MgZn8 [I4/mmm] by LDA => atomic volume 14.3 Å³/atom